First-principles data

We ran PBEsol on Al substituting for Zn (site 2 of 2) in La4Zn3Si5 in P-6m2 (1 in 9) and found that its density of states within about 0.4 eV of the Fermi energy is 0.443 states/eV per atom.
We ran r²SCAN+rVV10 on Ga substituting for Al in NiAl in I41/amd (1 in 18) and found that its density of states within about 0.4 eV of the Fermi energy is 0.263 states/eV per atom.
When a Se_P center in Y2Rh5P2 (yttrium rhodium phosphide) in No. 123 (substituted fraction x = 1/8) is calculated with r²SCAN+SOC, the density of states within about 0.4 eV of the Fermi energy is 0.436 states/eV per atom.
When In2Te in P-3m1 is calculated with OFR2 (remark: doubtful), the density of states within about 0.4 eV of the Fermi energy is 0.280 states/eV per atom.
When a neutral V_Mo center (next to 4 Ta and 4 W) in intermetallic Ta3W2Mo4 in No. 164 (calculated in a cell of 36 atoms) is calculated with r2SCAN, the density of states within about 0.4 eV of the Fermi energy is 0.538 states/eV per atom.
We ran GAM on intermetallic Au3Ag7 in No. 2 and found that its density of states within about 0.4 eV of the Fermi energy is 0.244 states/eV per atom.
We ran r2SCAN on intermetallic V3W2Al in No. 123 and found that its density of states within about 0.4 eV of the Fermi energy is 0.774 states/eV per atom.
We ran r2SCAN on a Ga_Ge center in ordered Mg2IrGe0.5Si0.5 in No. 187 (substituted fraction x = 1/4) and found that its density of states within about 0.4 eV of the Fermi energy is 0.302 states/eV per atom.
We ran HSE06 on a Re_Mn center in intermetallic TiNbMnRu in No. 99 (substituted fraction x = 1/8) and found that its density of states within about 0.4 eV of the Fermi energy is 0.222 states/eV per atom.
When a Br_Se center (next to 2 Au and 1 Mn) in MnAuSe4 (manganese gold selenide) in No. 10 (12.5% Br-doped) is calculated with MS0, the density of states within about 0.4 eV of the Fermi energy is 0.264 states/eV per atom, the near-EF spin polarization is -40.71 %, the M_tot per cell is 3.082 μB and the maximum atom-resolved spin moment is 2.018 μB.
We ran r2SCAN on intermetallic PdAu in No. 12 and found that its density of states within about 0.4 eV of the Fermi energy is 0.849 states/eV per atom.
We ran N12 on an Ag_Bi center in intermetallic Ti6ZnBi in No. 187 (substituted fraction x = 1/6) (remark: doubtful: the average over energy may be far from the value at the Fermi level itself, and can even change the other way) and found that its density of states within about 0.4 eV of the Fermi energy is 1.307 states/eV per atom.